First-principles data

DFT-PBEsol predicts that tetragonal Ru3NbSi2 (P4/mmm, no. 123) has a density of states within about 0.4 eV of the Fermi energy of 0.555 states/eV per atom and a maximum zone-centre phonon frequency ω_max of the modelled cell of 413.1 cm-1.
DFT (r2SCAN) predicts that CrGe2 (I4/mmm) has an atomic volume of 13.6 Å³ per atom.